Simulation summary

With PBEsol, we obtain for L21 AlCo2Mn (+0.8% biaxial strain in the (001) plane) (remark: without LO-TO splitting) a highest-frequency Γ mode without LO–TO splitting of 358 cm⁻¹.